DFT results

Cd4TeSe3 (space group P-43m) by PBEsol => mixing energy relative to CdTe and CdSe in the F4̄3m structure 10.59 meV atom⁻¹
ordered CdTe₀.₅Se₀.₅ (space group P4̄m2, #115) by bond-order (force field) => mixing energy relative to CdTe and CdSe in the F4̄3m structure 8.488 meV atom⁻¹